Computed values

When K2MnCl4Br2 (101) (I4/mmm) (22.6 Å slab) is calculated with PBEsol, the net spin moment is 0.33 μB/atom.

We ran r2SCAN+rVV10 on the (001) surface of V2Ni3 (Cmcm) (8.2 Å film) and found that its net spin moment is 0.51 μB/atom.

When the (101) surface of CrIr (P4/mmm) (10.7 Å film) is calculated with r²SCAN, the net spin moment is 1.35 μB/atom.

When InMnF3 (100) (Ama2) (8.1 Å slab) is calculated with TASK (remark: not the ground state), the net spin moment is 1.00 μB/atom.

We ran r²SCAN on K2AgVCl6 (P-3m1) and found that its net spin moment is 0.20 μB/atom.

We ran HSE06 on the (11-20) surface of LaNiO6I (P312) (5.2 Å film) and found that its net spin moment is 0.22 μB/atom.

We ran r2SCAN+rVV10 on o-LuFeO3 (100) (11.0 Å slab) and found that its net spin moment is 1.00 μB/atom.

We ran HISS on Pt2NiAg (11-20) (R-3m) (4.1 Å slab) (remark: doubtful: the run may have ended in a false, metastable or unconverged electronic or spin state) and found that its net spin moment is 0.52 μB/atom.

When RuFeIr4 (110) (Pmmm) (4.4 Å slab) is calculated with LDA+SOC, the net spin moment is 0.38 μB/atom.

When MnSn4Te2Se3 (Cm) is calculated with r2SCAN0, the net spin moment is 0.50 μB/atom.

When MnCuFe8Pd4Ni2 (I4/mmm) is calculated with TASK, the net spin moment is 1.90 μB/atom.

We ran HSE06 on FeBi2 (I4/mcm) and found that its net spin moment is 0.92 μB/atom.

When TaMnCo2 (110) (Fm-3m) (6.2 Å slab) is calculated with HISS, the net spin moment is 1.51 μB/atom.

We ran HSE06 on EuGa (001) (C2/m) (5.2 Å slab) and found that its net spin moment is 3.66 μB/atom.

We ran HSE03 on tetragonal Heusler FeRh2Sn (100) (6.1 Å slab) and found that its net spin moment is 1.05 μB/atom.

When the (100) surface of TaCoNi (I4mm) (4.7 Å film) is calculated with PBEsol, the net spin moment is 0.22 μB/atom.